Calculated properties

The Pt_Al defect in beta1-Cu3Al (1 out of 8) was studied in PBEsol (remark: doubtful), where its substitution energy equals 0.40 eV.
Ca substituting for Sr in SrPd2Al (R-3m) (1 in 8) was studied in r2SCAN, where its substitution energy equals 0.07 eV.
Se substituting for Nb in ferroelectric LiNbO3 (R3c) (1 in 8) was studied in PBEsol, where its substitution energy equals 8.16 eV.
Within r2SCAN+rVV10, the Sn_Pb defect (site 2 of 4) in ordered PbS0.125Te0.875 (P-1) (1 out of 16) is found to have a substitution energy of 0.43 eV.